Formula & Case & Method & Remark & Si-N bond length (min) [angstrom] & Maximum bond distance r_max(Si–N) [angstrom] & Si–Cl(ads) bond length [angstrom] \\
\hline
β-Si3N4 (0001) surface without adsorbates & surface Si atom (bonded to 3 N, and to Cl of the adsorbate; 0.3 Å below the adsorbate-free surface's top heavy atom) beside reacted SiHCl3 (split into Cl2HSi (on N and Si) and Cl (on Si)), areal coverage of 0.67 per square nanometer & r2SCAN+rVV10 & the surface is metastable, as it has a lower form; other products may be lower & 1.61 & 1.77 & 2.32 \\